Simulation summary

## Cs$_2$NaTaTe$_4$ [I$\bar{4}$2m]
DFT-PBEsol results
Debye temperature (elastic): 96.28 K

## MnFe2 [Cmcm]
DFT-PBEsol results
Debye temperature (elastic): 707.0 K

## Li2CdGeBr6 [R3]
optB88-vdW results
Debye temperature (elastic): 181.1 K

## InAl$_2$GaN$_2$Sb$_2$ [Pm]
DFT-PBEsol results
Debye temperature (elastic): 298.3 K